We ran HSE06 on TiSnS3 (P21/m, No. 11) and found that its computed minimum direct energy gap is 1.18 eV.

When TaOsSb (F-43m, No. 216) is calculated with HSE06, the computed minimum direct energy gap is 2.35 eV.

We ran HSE06 on BaAgP (P63/mmc, No. 194) and found that its computed minimum direct energy gap is 1.19 eV.

We ran r2SCAN on Li3MnIrO5 (C2/m) and found that its computed minimum direct energy gap is 0.82 eV.